Crystal  Case  Theory  Remark  Result
ZrO<sub>2</sub> in the tetragonal P42/nmc structure with Gd replacing 6.25% of the cations, charge-balanced by vacancies on 1.56% of the O sites  coherent with the (111) plane of the polar phase at -1% biaxial strain, in its own most stable orientation, one SQS supercell (Zr<sub>30</sub>Gd<sub>2</sub>O<sub>63</sub>)  r2SCAN+rVV10  -  mean Bader charge of Gd 2.22 e; mean Bader charge of Zr 2.69 e; mean Bader charge of O -1.35 e
O-deficient, Gd-doped monoclinic HfO<sub>2</sub> (P21/c), 6.25% of cation sites holding Gd and 1.56% of O sites empty for charge neutrality  coherent with the (111) plane of the polar phase at -1% biaxial strain, in its own most stable orientation, one SQS supercell (Hf<sub>30</sub>Gd<sub>2</sub>O<sub>63</sub>)  r2SCAN+rVV10  the monoclinic phase is strongly distorted  mean Bader charge of Gd 2.22 e; mean Bader charge of Hf 2.73 e; mean Bader charge of O -1.37 e
O-deficient, Gd-doped monoclinic HfO<sub>2</sub> (P21/c), 12.5% of cation sites holding Gd and 3.12% of O sites empty for charge neutrality  coherent with the (001) plane of the polar phase at -2% biaxial strain, in its own most stable orientation, one SQS supercell (Hf<sub>28</sub>Gd<sub>4</sub>O<sub>62</sub>)  r2SCAN+rVV10  -  mean Bader charge of Gd 2.19 e; mean Bader charge of Hf 2.70 e; mean Bader charge of O -1.36 e
tetragonal (P42/nmc) Hf0.5Zr0.5O2 with Gd on 3.12% of the cation sites, Sc on 3.12% of the cation sites and compensating vacancies on 1.56% of the O sites  stress-free, one quasi-random Hf15Zr15GdScO63 cell  r2SCAN+rVV10  -  mean Bader charge of Gd 2.22 e; mean Bader charge of Hf 2.74 e; mean Bader charge of Zr 2.70 e; mean Bader charge of Sc 2.12 e; mean Bader charge of O -1.36 e